DFT results

Compound; Space group; Case; Method; Remark; Result
AlN (aluminium nitride); P6₃mc; wurtzite structure, in biaxial tension in (11-20), equal strains in the plane, free along its normal; DFT-PBEsol; -; "mean in-plane Cauchy stress at a biaxial strain of 12% 36.6 GPa; mean in-plane Cauchy stress at a biaxial strain of 14% 39.1 GPa; mean in-plane Cauchy stress at a biaxial strain of 16% 40.2 GPa; mean in-plane Cauchy stress at a biaxial strain of 17% 40.2 GPa; mean in-plane Cauchy stress at a biaxial strain of 18% 39.8 GPa"
pair of neutral Ne and Rb atoms in vacuum; -; lowest electronic state found, classical scattering by the repulsive part of the potential, Rb striking Ne at rest, by laboratory energy; scalar-relativistic r2SCAN; not checked against measurements; "stopping cross section due to elastic nuclear collisions at 524 eV 506 eV Å²; stopping cross section due to elastic nuclear collisions at 1571 eV 862 eV Å²; stopping cross section due to elastic nuclear collisions at 5235 eV 1410 eV Å²; stopping cross section due to elastic nuclear collisions at 15706 eV 1890 eV Å²"
SiBrCl* → SiCl* + Br* on Si-terminated TiSi(210) (b < c < a); -; -; harmonic transition-state theory on RPBE//rev-vdW-DF2; -; "log10(k_f/s⁻¹) at 200 °C 11.2; log10(k_f/s⁻¹) at 300 °C 11.5; log10(k_f/s⁻¹) at 400 °C 11.7; 300 °C reverse rate constant per site at unit coverages, log10(k/s⁻¹) 11.1"
amorphous InGaZnO₄ (a-InGaZnO₄); -; "Zn atom (bonded to 4 O and 1 H; to 4 O without the defect; 1.82 Å from the defect) at interstitial H (charge -1; as H on metal; nearest metals Zn at 1.7 Å, Zn at 1.8 Å, Ga at 3.0 Å, Ga at 3.0 Å and Zn at 3.2 Å)"; DFT-r2SCAN; "not checked against measurements; a learned potential made the glass; usually not the lowest form at this charge; without the cell's charged background, about 0.2 eV higher per unit of positive charge; with the core hole its sign may differ"; "initial-state zinc 1s core-electron binding energy minus its mean value in the film without defects 0.25 eV; initial-state Zn 1s core-level shift (CLS) from the same atom's binding energy in the pristine structure -0.12 eV"
CaF2-type nickel disilicide; -; manganese replacing nickel; RPBE; not checked against measurements; elastic dipole P, with P_ij = P δ_ij (positive for expansion of the host) -4.5 eV
Mo(NH)F₃* dissociation to MoNF₃* and H* on the Mo/N termination of β-Mo₂N(001); -; -; harmonic transition-state theory on r2SCAN+rVV10//rev-vdW-DF2; the same calculation in rev-vdW-DF2 missed its lab check on barriers; "log10(k_f/s⁻¹) at 200 °C 2.8; log10(k_f/s⁻¹) at 300 °C 4.6; log10(k_f/s⁻¹) at 400 °C 5.9; 300 °C reverse rate constant per site at unit coverages, log10(k/s⁻¹) 3.3"
GaN (gallium mononitride); -; germanium replacing nitrogen, charge 0, spin 1/2, about C1 symmetry, nucleus: N with 4 Ga at 1.93 to 1.97 Å, 3.27 Å from the atom with the most spin; DFT-HSE06; -; "isotropic ¹⁴N hfcc 12.5 MHz; axial part b of the ¹⁴N hyperfine interaction (A∥ = a_iso + 2b) 3.75 MHz; C_Q(¹⁴N) 0.38 MHz; EFG asymmetry parameter η 0.01; site spin magnetisation (Voronoi-cell integration) 0.072 electrons; PAW-sphere s spin population of the atom 0.005 electrons"
low-k organosilicate glass (SiCOH) with a 1:1 CH3:Si ratio (Si₂₂C₂₂O₃₃H₆₆ supercell); -; reaction Si-CH3 + HCl → Si-Cl + CH4 of one molecule with one Si-CH3 bond, at one 1.85 Å bond picked for a low product, with the attacked Si bonded to 2 O and 2 C, and the leaving C to 3 H and 1 Si at angles of 110°, 111° and 112° to the bond; PBE0-D3(BJ) on r2SCAN+rVV10 geometries; "not checked against measurements; the glass is a bond-switching model"; reactant complex energy with respect to the isolated molecule and the empty glass 0.08 eV
SiHCl₃ + HI → SiHCl₂I + HCl (gas-phase protonolysis); -; -; PW6B95-D3(BJ)//ωB97X-D3(BJ); -; enthalpy of reaction at 298 K 17.9 kJ mol⁻¹
gas-phase dissociative ionization e⁻ + SiH(OEt)3 → Si(OEt)3 + H⁺ + 2 e⁻; -; -; B2GP-PLYP-D3(BJ)//ωB97X-D3(BJ); not checked against measurements; thermodynamic threshold (T = 0 K) 17.62 eV
gas-phase reaction La(NEtMe)3 + NH3 → La(NH2)(NEtMe)2 + HNEtMe; -; -; r2SCAN-D4//PBE0-D3(BJ); "not checked against measurements; the saddle lies below the separated products; the reactants first form a complex; the barrier from the reactants' complex may be much higher"; H_TS − ΣH(separated reactants) at 298 K, one step -41.4 kJ mol⁻¹
oxidation of a model Si(100) site by H₂O₂ in water (Si-Si bond of Si(OH)F-Si, edge of a Si10 cage with H caps); -; 3 further explicit waters, etchant at 1 mol/L, multistep oxidation; ωB97M-V/SMD//B3LYP-D4; "this method missed its lab check; the change with temperature is unreliable"; "ΔG‡(80 °C, largest rise from reactants or any earlier minimum) 81.3 kJ mol⁻¹; log10 k (Eyring, per bond, k in s⁻¹, 80 °C, 1 M etchant) 0.8"
F⁻-assisted reaction SiF₃-OSiH₃ + H2O (aq, Si-O cleavage, SiO₂ cluster model); -; 3 further explicit waters, etchant at 1 mol/L, associative path; ωB97M-V/SMD//B3LYP-D4; "this method missed its lab check; no saddle was found, so a constrained structure stands in for it"; electronic energy of transition state 1 (silicon–fluorine bond formation) referenced to the infinitely separated reactants -26.1 kJ mol⁻¹
4-formula-unit SrTiO₃ perovskite supercell with 1 Ba substituted for Sr; -; (001) film at +1% biaxial strain, space group Pmm2, pseudocubic axes a ≤ b; r2SCAN+rVV10; "not checked against measurements; for one orientation of the dopants; the cell is polar, so this may be a frozen ferroelectric's response; omits the quantum motion that keeps real SrTiO3 non-polar; includes local shifts around the defects"; ionic polarisation (point-charge model, formal valences) 20.0 μC/cm2
gaseous NiHI; -; name: hydridoiodonickel; B2GP-PLYP-D3(BJ)//ωB97X-D3(BJ); not checked against measurements; "IE_v 9.45 eV; adiabatic IE with rearrangement upon ionization 7.54 eV; electron affinity (adiabatic) 3.19 eV"
a regular O atom near the interface of amorphous HfO2 on amorphous InGa3Zn2O8; -; 0.7 Å into the amorphous InGa3Zn2O8 from interface 2, total charge +1, reaction: O-H → H on another O, sought towards the channel's middle; r2SCAN + harmonic transition-state theory; "one path at one site in one model; an end point may not be fully relaxed; the path dips below its end; the products have a lower arrangement; only H's modes are counted, with one too many at the saddle; no tunnelling; not checked against measurements"; "hydrogen/deuterium rate ratio of the back reaction at 125 °C 1.1; hydrogen/deuterium rate ratio of the back reaction at 400 °C 1.1"